DFT results

Calculations on an In atom (with a share of the trapped electrons; neighbours O at 2.12, 2.14 and 2.19 Å; nearest metal Zn at 2.57 Å; 3.12 Å from the defect) at interstitial H (charge -1; as a hydroxyl; nearest metals Zn at 2.6 Å, In at 2.7 Å, Ga at 2.7 Å, Zn at 2.8 Å and Ga at 2.9 Å) in InGaZnO4 (amorphous, low density, 4.75 g/cm³) with r2SCAN ΔSCF (remark: not checked against measurements; a learned potential made the glass; metals trap two of the electrons, and in HSE06 such forms are almost never as stable as charge +1; includes a lasting rearrangement of the glass; without the cell's charged background, about 0.2 eV higher per unit of positive charge) yield an In 3d binding energy relative to the average for indium in the defect-free film of -0.33 eV.